2×1-reconstructed (100) face of germanium with each row consisting of identically oriented OH–Ge–Ge–H dimers, band of the C-C stretch of CH3 bonded to C (mixed with the N-C stretch of CH3 bonded to N; the higher in wavenumber of 2 such; one mode per cell) at the reacting site after the step O-H* + Hf(NEtMe)4 → O-Hf(NEtMe)3* + HNEtMe, 1.3 nm² cell by rev-vdW-DF2 (remark: not checked against measurements; the product may have lower forms) → infrared intensity (per cell, field normal to the surface) 2.0 km/mol
β-Si₃N₄(0001) with 6.0 NH₂/nm² and 6.0 NH/nm², band of the N-H stretch of weakly hydrogen-bonded NH bonded to two Si (one mode per cell) at the reacting site before the step N-H* + SiH3(NiPr2) → N-SiH3* + HNiPr2, 1.5 nm² cell by rev-vdW-DF2 (remark: not checked against measurements) → infrared intensity (per cell, field normal to the surface) 12 km/mol
Si(110) with adsorbed H covering the rest of the surface, band of the Ge-Si stretch of SiH2 bonded to Cl and Ge (mixed with the motion of the slab's own bonds; one mode per cell) at the reacting site after the step SiH2Cl2(g) → SiH2Cl* + Cl* (at two bonded surface atoms (bare Ge and bare Ge)), 1.3 nm² cell by PBEsol (remark: not checked against measurements; the product may have lower forms; less sure, as it couples to atoms that were held) → infrared intensity (per cell, field normal to the surface) 0.0 km/mol
hydroxylated monoclinic HfO₂(1̄11) with terminal and bridging OH densities of 2.3 and 2.3 nm⁻² respectively, band of the O-H stretch of OH bonded to Hf (one mode per cell) at the reacting site before the step OH* + EtSH → SEt* + H2O, 1.3 nm² cell by r2SCAN+rVV10 (remark: not checked against measurements) → infrared intensity (per cell, field normal to the surface) 13 km/mol
AlN(101̄0) surface with each top-layer Al capped by one NH₂ and each top-layer N by one H, band of the C-H stretch of CH2 bonded to C and N (the highest in wavenumber of 3 such; one mode per cell) at the reacting site after the step N-H* + Hf(NEtMe)4 → N-Hf(NEtMe)3* + HNEtMe, 0.9 nm² cell by PBEsol (remark: not checked against measurements; the product may have lower forms) → infrared intensity (per cell, field normal to the surface) 9.7 km/mol
amorphous SiO₂ with a surface OH density of 4.1 nm⁻², band of the rock of CH3 bonded to N (the lower in wavenumber of 2 such; 3 modes per cell) at the reacting site after the step O-H* + SiMe3(NMe2) → O-SiMe2(NMe2)* + CH4, 1.5 nm² cell by r2SCAN+rVV10 (remark: not checked against measurements; one small patch, and a learned potential made the glass; noisy force constants; the product may have lower forms) → infrared intensity (per cell, field normal to the surface) 100 km/mol
OH-terminated α-Al₂O₃(0001) with 15.3 bridging OH nm⁻², band of the Si-N stretch of N bonded to two C and Si (one mode per cell) at the reacting site after the step O-H* + SiMe2(NMe2)2 → O-SiMe2(NMe2)* + HNMe2, 1.4 nm² cell by PBEsol (remark: not checked against measurements; the product may have lower forms; rough, from few k-points) → infrared intensity (per cell, summed over both in-plane directions) 1.3 km/mol